Computed values

With r2SCAN+rVV10, we obtain for K3Pu2SbTe6 [C2/m, #12] a volume of 36.2 Å³/atom.

Calculations on K3Sc2CrSe6 [C2/m] with r2SCAN+rVV10 yield a volume of 24.9 Å³/atom.

Calculations on NiPt3B2 [Pm] with DFT-r2SCAN yield a volume of 12.2 Å³/atom.

Calculations on Fe5NiRh2 [I4/mmm, #139] with DFT-r2SCAN yield a volume of 12.5 Å³/atom.

Calculations on Rb5BrCl4 [C2/m, #12] with r2SCAN+rVV10 yield a volume of 36.0 Å³/atom.

Calculations on SrPd6As4 [P-6m2, #187] with DFT-r2SCAN yield a volume of 17.3 Å³/atom.

With DFT-r2SCAN, we obtain for La3Cu2Zn [P4/mmm] a volume of 25.0 Å³/atom.

With DFT-r2SCAN, we obtain for K4Al3Si3O12Cl [P-43n] a volume of 17.4 Å³/atom.

With r2SCAN+rVV10, we obtain for Ba2Au2Bi3 [C2/m] a volume of 30.5 Å³/atom.

With r2SCAN+rVV10, we obtain for SrLa6OsBr12 [R-3, #148] a volume of 36.8 Å³/atom.

Calculations on ScIrPtZn [F-43m] with DFT-r2SCAN yield a volume of 15.3 Å³/atom.

Calculations on Ba3SrAl8 [R3m, #160] with DFT-r2SCAN yield a volume of 25.1 Å³/atom.

Calculations on NaBa3NpO6 [R-3c] with DFT-r2SCAN yield a volume of 17.8 Å³/atom.

With DFT-r2SCAN, we obtain for Ni2Ru3Ir6 [P-1, #2] a volume of 13.4 Å³/atom.

Calculations on C10H12CuN4O6 [P-1, #2] with r2SCAN+rVV10 yield a volume of 8.9 Å³/atom.

With DFT-r2SCAN, we obtain for Fe3Ni2 [R-3m, #166] a volume of 11.4 Å³/atom.

Calculations on Zr4MnGa3 [Pmm2, #25] with DFT-r2SCAN yield a volume of 19.2 Å³/atom.

With DFT-r2SCAN, we obtain for Ca3La2Ge4 [P21/c] a volume of 26.6 Å³/atom.

With DFT-r2SCAN, we obtain for RhPdGa2 [P4/mmm, #123] a volume of 14.1 Å³/atom.

With DFT-r2SCAN, we obtain for Nb3V2Mo3 [Immm, #71] a volume of 15.9 Å³/atom.

With DFT-r2SCAN, we obtain for Sc2RuAg2 [I4/mmm, #139] a volume of 17.7 Å³/atom.

With DFT-r2SCAN, we obtain for In5Te [Cmmm, #65] a volume of 28.4 Å³/atom.

Calculations on Sc2Ru3Zn [R-3m] with DFT-r2SCAN yield a volume of 16.2 Å³/atom.

With DFT-r2SCAN, we obtain for Fe6IrGe [R-3m, #166] a volume of 12.5 Å³/atom.

With DFT-r2SCAN, we obtain for NiPd4ZnGa2 [P4/mmm] a volume of 13.8 Å³/atom.

With r2SCAN+rVV10, we obtain for C14H16N2OPd [P-1] a volume of 9.1 Å³/atom.

With DFT-r2SCAN, we obtain for ZrNiCu [Cmcm, #63] a volume of 14.7 Å³/atom.

With DFT-r2SCAN, we obtain for BaLaCu10 [Pmmm, #47] a volume of 16.1 Å³/atom.

With r2SCAN+rVV10, we obtain for SrCaZnBi2 [Cmc2_1, #36] a volume of 30.8 Å³/atom.

With DFT-r2SCAN, we obtain for HfP2O7 (hafnium pyrophosphate) [P-1, #2] a volume of 14.6 Å³/atom.

With DFT-r2SCAN, we obtain for VWP2 [Pmc2_1, #26] a volume of 14.0 Å³/atom.

With DFT-r2SCAN, we obtain for Sr2Ni3AgAs4 [P-4m2, #115] a volume of 18.3 Å³/atom.